Calculated properties

With ωB97M-V/SMD//B3LYP-D4, we obtain for the aqueous cleavage of the Si-O bond of Si(OH)3-OAs(OH)2 (a cluster model of arsenic-doped oxide) by OH⁻ with N(CH3)4⁺ (3 further explicit waters, etchant at 1 mol/L, its parts already together, associative path) (remark: this method missed its lab check) an electronic energy of the reactant complex relative to the isolated reactants of -98.8 kJ/mol, an electronic energy ΔE of transition state 1 (hydrogen transfer and Si–O bond formation) referenced to the free reactants of -59.7 kJ/mol, an electronic energy ΔE of the addition intermediate referenced to the free reactants of -84.1 kJ/mol, a ΔE$_{elec}$ of the Si–O bond-breaking transition state TS2 vs. separated reactants of -69.1 kJ/mol and an electronic energy of the product complex relative to the isolated reactants of -101.4 kJ/mol.
With r²SCAN+rVV10, we obtain for dimethylaluminum isopropoxide on clean Al(111) (non-dissociative adsorption, θ = 0.91 nm⁻²) an E$_{def}$(surface) of 0.15 eV, a ΔE$_{def}$ of the adsorbate of 0.95 eV, an interaction energy of adsorbate and substrate frozen in their adsorbed geometries of -2.69 eV and a non-local dispersion part of the adsorption energy of -0.47 eV.